Task: estimate the r²SCAN result for AgAu<sub>10</sub>Ga<sub>2</sub> [Fmmm, #69].
Answer: mean imaginary part of the interband dielectric function from 800 to 2500 nm 44